Simulation summary

With PBEsol ΔSCF on r2SCAN+rVV10 geometries, we obtain for a C atom (in a molecule with no bond to the surface; bonded to 3 H and Si; one of 6 alike) of intact adsorbed SiMe3(NHSiMe3) on α-cristobalite SiO₂(101) with 4.9 Q³ silanols/nm² (areal coverage of 0.61 per square nanometer) (remark: its lab check passed, but had no case like this) an E_B(C 1s) (adsorbate-free surface E_vac = 0, calibrated to one experimental line) of 289.44 eV.
With r2SCAN ΔSCF on r2SCAN+rVV10 geometries, we obtain for a C atom (bonded to 2 H, C and Ga, and to Ru of the surface; one of 3 alike) of intact adsorbed GaEt3 on Ru(0001) (clean surface) (areal coverage of 0.99 per square nanometer) (remark: its lab check passed, but had no case like this; at best metastable, as a reacted form is lower) a C 1s core-level binding energy relative to E_F (calibrated against one experimental peak) of 283.51 eV.
Calculations on a C atom (in CH3; bonded to 3 H, and to 3 Mo of the surface) of reacted AlHMe2 (split into CH3Al (on Mo), H (on Mo) and CH3 (on Mo)) on Mo(110) (clean surface) (areal coverage of 0.89 per square nanometer) with r2SCAN ΔSCF on r2SCAN+rVV10 geometries (remark: its lab check passed, but had no case like this; other products may be lower) yield a C 1s core-level binding energy relative to E_F (calibrated against one experimental peak) of 284.19 eV.
Calculations on a C atom (bonded to 3 H and O) of intact adsorbed MeOH on fluorinated (1̄11) face of monoclinic-phase HfO₂ carrying 18.3 fluorine atoms per square nanometer (areal coverage of 0.76 per square nanometer) with PBEsol ΔSCF on r2SCAN+rVV10 geometries (remark: its lab check passed, but had no case like this; the surface is metastable, as it has a lower form; a bond of the surface opens) yield an E_B(C 1s) (adsorbate-free surface E_vac = 0, calibrated to one experimental line) of 292.85 eV.